Simulation summary

formula; space group; case; method; remark; result
ScIn2N3; P-3m1; -1.5% biaxial strain in the (0001) plane; PBEsol on HSE06 bands with spin–orbit coupling; -; "electron mobility at 300 K (mean over directions) 1271 cm²/(V s); electron mobility at 300 K (in the strained plane, on average) 1228 cm²/(V s); electron mobility at 300 K (normal to the strained plane) 1358 cm²/(V s); hole mobility at 300 K (mean over directions) 148.0 cm²/(V s); hole mobility at 300 K (in the strained plane, on average) 196.7 cm²/(V s); hole mobility at 300 K (normal to the strained plane) 50.58 cm²/(V s)"
VFeCoGa; F-43m; -; r2SCAN; doubtful; "density of states within about 0.2 eV of the Fermi level 0.621 states/eV per atom; mean Fermi velocity 2.094 10⁵ m/s; spin polarisation near the Fermi level 56.20 %; largest spin moment on one atom 1.142 μB"
VGe; P2_13; -; HSE12; -; volume 13.9 Å³/atom
ZrMoS4; Pm; +1.5% biaxial strain in the (001) plane; HSE06+D3(BJ); without LO-TO splitting; highest zone-center phonon frequency 412 cm-1
HfZrMoRh; P4mm; at 6 GPa; r2SCAN+SOC; -; "density of states within about 0.2 eV of the Fermi level 0.767 states/eV per atom; mean Fermi velocity 3.457 10⁵ m/s"
Ta2Al5Co; Cmmm; -; LAK; "not the ground state; doubtful: it includes the strain energy of another functional's geometry"; energy of mixing from TaAl3 and TaCo3 in the I4/mmm structure 41.49 meV/atom
Pb2MgSnSe4; P2/m; +0.75% uniaxial strain along [010]; r2SCAN; -; "energy relative to the unstrained cell 0.295 meV/atom; uniaxial stress, positive in tension 0.474 GPa"
TaNSe; C2/m; -; r2SCAN; without LO-TO splitting; highest zone-center phonon frequency 850 cm-1